Simulation summary

[DFT-r2SCAN] AgCMo6 (Amm2): computed band-gap energy = 0.00 eV
[DFT-r2SCAN] C9CrTa17 (P3m1): computed band-gap energy = 0.00 eV
[DFT-r2SCAN] La2MoO6 (P-1): volumetric mass density = 5.90 g/cm^3, energy above the convex hull of competing phases = 293 meV atom⁻¹, crystal binding energy relative to isolated atoms = 6.28 eV/atom
[DFT-r2SCAN] Cu3O4Zn (C222): site magnetic moment (max.) = 0.61 μB, net magnetization = 0.00 T, energy by which FM order is favored over the best competing order = -36.4 meV per magnetic atom
[DFT-r2SCAN] Ba3La2O15V5 (P4/mmm), (102) facet: γ_surf = 1.31 J m-2
[DFT-r2SCAN] Mn3GeC (I4/mcm): formation energy from the elements = -0.12 eV/atom
[r2SCAN+U, by a search for non-collinear orders] O3WZn (C2/c): M_tot (noncollinear) = 0.00 μB per formula unit
[DFT-r2SCAN] As2Cr2TiZr (Pmc21): volumetric mass density = 6.81 g/cm^3, energy above the convex hull of competing phases = 82 meV atom⁻¹, crystal binding energy relative to isolated atoms = 4.56 eV/atom, DOS(EF) = 0.27 per eV per atom
[DFT-r2SCAN] Ge2NbTi3 (Amm2): volumetric mass density = 6.46 g/cm^3, energy above the convex hull of competing phases = -4 meV atom⁻¹, crystal binding energy relative to isolated atoms = 5.37 eV/atom, DOS(EF) = 0.33 per eV per atom
[r2SCAN+U] Nb2O5V (P21/c): atomic volume = 11.3 Å^3/atom
[DFT-r2SCAN] GeNbO6Sc (P-1): atomic volume = 10.9 Å^3/atom
[DFT-r2SCAN] Co6Ga (R-3): shear modulus μ = 80 GPa, tensile modulus = 210 GPa
[DFT-r2SCAN] LiAgSn2F10·2H2O (P1): shear modulus μ = 13 GPa, tensile modulus = 33 GPa
[DFT-r2SCAN] Be3Mn (P4/mmm): formation energy from the elements = -0.11 eV/atom
[r2SCAN+rVV10] NbNi2P2 (P-3m1): formation energy from the elements = -0.77 eV/atom
[r2SCAN+rVV10] AuBiZn2 (P4/nmm): volumetric mass density = 10.73 g/cm^3, crystal binding energy relative to isolated atoms = 2.46 eV/atom, DOS(EF) = 0.292 per eV per atom